DFT results

bare Si(111), with adatoms and rest atoms (2×2), surface Si atom (bonded to 3 Si, and to Hf of the adsorbate; 1.1 Å below the adsorbate-free surface's top heavy atom) beside reacted HfCl4 (split into Cl3Hf (on Si) and Cl (on Si)), adsorbed at a surface density of 0.65 × 10¹⁴ per cm² | r2SCAN+rVV10 (remark: the real surface's full reconstruction is left out; other products may be lower) | lower end of the Si–Si bond-length range: 2.40 Å | longest Si-Si bond distance: 2.41 Å | interatomic distance of the Si-Hf bond (substrate to adsorbate): 2.83 Å
isolated neutral Kr–Au atom pair, lowest-energy state found, with respect to the isolated atoms | scalar-relativistic PBE0 (remark: not checked against measurements) | potential energy of interaction with the atoms 0.8 Å apart: 627.2 eV | potential energy of interaction with the atoms 0.9 Å apart: 385.7 eV | potential energy of interaction with the atoms 1 Å apart: 239.9 eV | potential energy of interaction with the atoms 1.1 Å apart: 151.6 eV | potential energy of interaction with the atoms 1.2 Å apart: 97.39 eV | potential energy of interaction with the atoms 1.3 Å apart: 63.32 eV
uncovered (0001) face of cobalt, N atom (in N2; bonded to N, and to Co of the surface) of reacted N2O (split into N2 (on Co) and O (on Co)), adsorbed at a surface density of 1.19 × 10¹⁴ per cm² | PBEsol ΔSCF on r2SCAN+rVV10 geometries (remark: not checked against measurements; other products may be lower) | N 1s core-electron binding energy shift (ΔCEBE) from N-bound N in N₂O vapor, vacuum-referenced by adding the adsorbate-free surface's work function: -3.15 eV
the aqueous cleavage of the Si-N bond of Si(OSi(OH)3)(OH)2-NHSiH3 (a cluster model of nitride with silica on it) by H3PO4, 3 further explicit waters, etchant at 1 mol/L, associative path | ωB97M-V/C-PCM//B3LYP-D4 (remark: this method missed its lab check; the change with temperature is unreliable; ωB97M-V's Si-N barriers are far below those from measured etch rates) | log10 of the reaction rate per bond in 1/s from the Eyring equation at 80 °C with 1 M etchant: 6.8 | log10 of the reaction rate per bond in 1/s from the Eyring equation at 160 °C with 1 M etchant: 5.7
the gas-phase dissociative ionization e⁻ + Co(CO)2(NO)(CNMe) → Co(CO)2(CNMe) + NO⁺ + 2 e⁻, CNMe: methyl isocyanide | PBE0-D3(BJ)//ωB97X-D3(BJ) (remark: not checked against measurements) | minimum energy thermochemically required for the reaction at 0 K: 11.43 eV
RhZrP (space group Pnma), geometry optimized at the r²SCAN level, axis convention b < a < c | DFT (PBEsol) | mean Fermi velocity vF: 2.95 ×10⁵ m/s
IGZO (space group P2/m), phosphorus replacing oxygen (P_O), with an ordered cation distribution, O site with local environment 2 Ga + 2 Zn, mean neighbour distance 2.03 Å, net spin moment 1 μB when the charge is 0 and 0 μB when it is -1, in a metastable geometry when it is -1 | HSE06 hybrid DFT (remark: one charge is never the lowest (negative U)) | mass-weighted displacement ΔQ between charge states 0 and -1: 5.14 amu^½ Å | maximum atomic displacement between charge states 0 and -1: 0.41 Å
the reactant complex of the gas-phase protolysis Rh(acac)(cod) + HCl → Rh(cod)Cl + Hacac, singlet; Hacac: acetylacetone (enol), acac: acetylacetonate, cod: 1,5-cyclooctadiene | ωB97X-D3(BJ) | relative entropy at 298 K and 1 bar (vs. separated reactants): -131.2 J/(mol K) | q_Hirshfeld (first reactant fragment): 0.09 e
aqueous [Zn(NH3)5]²⁺, trigonal bipyramidal, singlet | B3LYP-D4/C-PCM with no outer waters | highest normal-mode frequency (harmonic): 3568 cm⁻¹
gaseous NiCl(OH), name: chloro(hydroxo)nickel | ωB97X-D3(BJ) | Hirshfeld charge on Ni: 0.44 e | Hirshfeld charge on Cl: -0.25 e | Hirshfeld charge on the hydroxyl group: -0.19 e | Hirshfeld Nα − Nβ for the Ni atom: 1.62 | Hirshfeld Nα − Nβ for the Cl atom: 0.13 | Hirshfeld spin population on the hydroxo ligand: 0.25
aluminum adatom on molybdenum (110) | r2SCAN+rVV10 | distance to the closest Mo atom at the energetically most favorable site: 2.55 Å | adatom height at the lowest-energy site, relative to the outermost atom of the clean surface: 1.93 Å | atoms-in-molecules (AIM) charge at the lowest-energy site: 0.57 e | absolute value of the Hirshfeld-projected spin moment on the adatom, most stable site: 0.00 μB
vapor-phase conversion of NbF₅ and BCl₃ into NbClF₄ and BCl₂F by exchange of ligands | transition-state theory with Eckart tunneling on CCSD(T)//ωB97X-D3(BJ) (remark: not checked against measurements; overstated, as the saddle lies below the reactants; its basis overbinds saddles with such heavy atoms, so the barrier is probably too low) | log10 k_HPL at 100 °C (k in cm³/molecule/s): -14.2 | log10 k_HPL at 200 °C (k in cm³/molecule/s): -14.2 | log10 k_HPL at 300 °C (k in cm³/molecule/s): -14.2 | log10 k_HPL at 400 °C (k in cm³/molecule/s): -14.2
dissociative electron capture by gaseous HSCH₂CH₂SH to give HSCH₂CH₂S⁻ and atomic hydrogen, parent molecule: 1,2-ethanedithiol | r2SCAN-D4//ωB97X-D3(BJ) (remark: not checked against measurements) | minimum energy thermochemically required for the reaction at 0 K: 1.27 eV
C at the Σ5 (310)[001] symmetric tilt grain boundary in fcc Ir, interstitial site, solute coverage 1.07 atoms/nm² | r2SCAN meta-GGA | nearest-neighbor C-Ir distance (shortest): 2.01 Å | net atomic charge of the C solute from Bader analysis: -0.59 e | expansion normal to the boundary relative to the clean boundary: 0.06 Å
fcc Al(111) – a-TaN – fcc Al(111) junction, a-TaN melt-quenched and about 10 Å thick, most stable of 3 small samples, bottom-up order, parallel close-packed rows, the two leads twinned | DFT (PBEsol) (remark: the same calculation in r2SCAN missed its lab check; a learned potential made the glass; the film is partly ordered) | rigid work of separation at the weakest rigid cut: 1.84 J/m^2 | rigid W_sep between the lower Al and the TaN: 4.33 J/m^2 | rigid W_sep of the interface between TaN and upper Al: 5.62 J/m^2
isolated neutral K–Ru atom pair, lowest-energy state found, with respect to the isolated atoms | scalar-relativistic r2SCAN (remark: not checked against measurements) | potential energy of interaction with the atoms 2 Å apart: 0.767 eV | potential energy of interaction with the atoms 2.2 Å apart: 0.043 eV | potential energy of interaction with the atoms 2.4 Å apart: -0.436 eV | potential energy of interaction with the atoms 2.6 Å apart: -0.834 eV
F-43m InAs containing 6.6×10²⁰ cm⁻³ of Cd_In defects (3.7% of In sites), periodic doping, neutral charge state, lattice vectors held at pristine r2SCAN+rVV10 values, SOC off | HSE06 on r2SCAN geometries (remark: this method missed its lab check) | energy upshift ΔE of the fundamental absorption edge: 0.384 eV | hole Drude effective mass: 0.458 m₀ | Drude plasma frequency: 1.41 eV
CO on the (111) surface of rhodium | RPBE//rev-vdW-DF2 (remark: the same calculation in rev-vdW-DF2 missed its lab check on binding energies) | free energy of adsorption with harmonic vibrational contributions at 200 °C and 10 Pa: -0.41 eV | free energy of adsorption with harmonic vibrational contributions at 300 °C and 10 Pa: -0.17 eV | free energy of adsorption with harmonic vibrational contributions at 400 °C and 10 Pa: 0.07 eV
amorphous In2O3, O atom (bonded to 3 In; 3.34 Å from the defect) at an O vacancy (charge +2; the missing O was bonded to 3 In; nearest metals In at 2.1 Å, In at 2.5 Å, In at 3.3 Å, In at 3.4 Å and In at 3.5 Å) | r2SCAN meta-GGA (remark: such values missed their lab check; a learned potential made the glass; includes a lasting rearrangement of the glass) | C_Q (e²qQ/h) of ¹⁷O: 4.18 MHz | quadrupolar asymmetry: 0.42
clean Ge(001)-(2×1) surface, band of the antisymmetric Si-H stretch of SiH3 bonded to Si (one mode per cell) at the reacting site after the step Si2H6(g) → Si2H5* + H* (at neighbouring atoms of two dimers in one row (bare Ge and bare Ge)), cell covering 2.6 square nanometres | rev-vdW-DF2 (remark: the product may have lower forms) | average length of the stretching bonds: 1.496 Å
gas-phase silylation TS for SiCl(CH₃)₃ + SiH₄ → CH₃Si(CH₃)₂SiH₃ + HCl, singlet PES | ωB97X-D3(BJ) | interatomic distance R(Si-Cl) of the cleaving bond: 2.90 Å | order of the breaking silicon-chlorine bond from Mayer analysis: 0.27 | interatomic distance R(H-Si) of the cleaving bond: 1.65 Å | order of the breaking hydrogen-silicon bond from Mayer analysis: 0.42 | silicon–silicon separation in the developing bond: 2.65 Å | Mayer bond order (MBO) of the Si–Si bond being formed: 0.44
adsorbed Sc(C₂H₄)Br₂ on Al/Sc-terminated Al₃Sc(111) | rev-vdW-DF2 | max. Sc-Br bond length (adsorbate): 2.65 Å | Sc–C bond distance in the adsorbate: 2.42 Å | max. C-H bond length (adsorbate): 1.12 Å | C-C bond length of the adsorbed species: 1.53 Å
the gas-phase dissociation Mo(MeCp)(CO)2(NO) → Mo(MeCp)(CO)(NO) + CO | B2GP-PLYP-D3(BJ)//ωB97X-D3(BJ) (remark: not checked against measurements) | energy required to break the bond at T = 0 K: 2.29 eV
amorphous InGaZn₄O₇ capped with amorphous Al₂O₃, mean line of the regular O atoms inside the amorphous Al2O3 in a stack | PBEsol ΔSCF on HSE06 geometries (remark: one small model of the interface; includes this model's interface dipole) | ΔBE(O 1s) vs. the amorphous InGaZn₄O₇ interior mean: 0.50 eV
AlMo₃ (space group Pm-3n), off-center C_Al | DFT (PBEsol) (remark: not checked against measurements) | ΔEf relative to the most stable C site (Mo-rich limit set by E_f = 0 for a native defect): 0.09 eV | ΔEf relative to the most stable C site (Al-rich limit set by E_f = 0 for a native defect): 2.13 eV | E_f − E_f,min for C sites at mid-range chemical potentials: 1.11 eV
amorphous HfF4, reaction Hf* + 4 F* + 4 SiCl4(g) → Hf vacancy + HfCl4(g) + 4 SiFCl3(g) at a top Hf atom (originally bonded to 6 F), 1.39 nm² cell | HSE06-D3(BJ)//r2SCAN+rVV10 (remark: r2SCAN+rVV10 missed its lab check on which materials etch; one site of one small amorphous model) | net reaction energy per atom removed: 1.48 eV
first intermediate in the aqueous cleavage of the Si-N bond of SiF3-NHSiH3 (a cluster model of silicon nitride) by F⁻, 3 further explicit waters, etchant at 1 mol/L, associative path; at this point: adduct | B3LYP-D4/C-PCM | silicon–nitrogen separation along the bond to the leaving group: 1.725 Å
monolayer MoS2, with one top S in 16 missing, etch step HF(g) → F (on 1 Mo) + H (on 2 Mo) (HF splitting its H-F bond, starting over Mo and S), computational cell spanning 1.40 nm² in the surface plane | r2SCAN+rVV10 (remark: its k-points omit Γ, so the gap may be too wide) | energy of the highest occupied state of the initial slab, referenced to vacuum: -6.07 eV | lowest unoccupied orbital energy of the initial slab on the absolute vacuum scale: -4.85 eV
hydrogen interstitial near the interface between monoclinic HfO₂(001) and amorphous SiO₂, 4.7 Å into the monoclinic HfO2 from interface 1, bonded to 1 O at charge +1, bonded to 3 Hf at charge -1, Fermi level at the VBM of monoclinic HfO2, against H2 molecules | HSE06 hybrid DFT (remark: one site in one model; the H stays a proton, with its electrons on the stack's own atoms; not checked against measurements) | E_f (q = 0): 2.68 eV
In-Ga-Zn oxide (amorphous, 2:1:2 metal atomic ratio), Ga atom (neighbours O at 1.83, 1.88 and 1.89 Å; nearest metal Zn at 2.84 Å; 1.58 Å from the defect) with the most spin in its sphere at an O vacancy (charge +1; the missing O was bonded to 1 In and 2 Ga; nearest metals Ga at 1.6 Å, Ga at 2.0 Å, In at 2.5 Å, Zn at 3.4 Å and Zn at 3.5 Å) | LAK on r2SCAN geometries (remark: not checked against measurements; a learned potential made the glass; the structure isn't a minimum in HSE06; it may ionize in a larger cell; the isotropic part lacks core polarization; this form is never the stable one in HSE06) | ⁶⁹Ga isotropic HFC constant: 2907 MHz | principal value of A(⁶⁹Ga) with the smallest magnitude: 2822 MHz | ⁶⁹Ga hyperfine principal value (intermediate in magnitude): 2823 MHz | ⁶⁹Ga HFC tensor principal value of greatest magnitude: 3077 MHz
amorphous In-Ga-Zn oxide (In:Ga:Zn = 5:1:6), O atom (bonded to 2 In and 2 Zn; 3.08 Å from the defect) at interstitial H (charge +1; as a hydroxyl; nearest metals Zn at 2.2 Å, Zn at 2.5 Å, In at 2.6 Å, In at 2.7 Å and Ga at 2.9 Å) | LAK on r2SCAN geometries (remark: such values missed their lab check; a learned potential made the glass) | C_Q (e²qQ/h) of ¹⁷O: 3.29 MHz
gas-phase oxidative addition of NH₃ to MoI₄ to form MoH(NH₂)I₄ | ωB97M-V//ωB97X-D3(BJ) (remark: this method missed its lab check on transition metals' reaction enthalpies) | reaction enthalpy ΔHr (298 K): 110.0 kJ mol⁻¹ | free enthalpy of reaction ΔrG at 100 °C and 1 bar: 166.2 kJ mol⁻¹ | free enthalpy of reaction ΔrG at 200 °C and 1 bar: 180.8 kJ mol⁻¹ | free enthalpy of reaction ΔrG at 300 °C and 1 bar: 195.2 kJ mol⁻¹ | free enthalpy of reaction ΔrG at 400 °C and 1 bar: 209.3 kJ mol⁻¹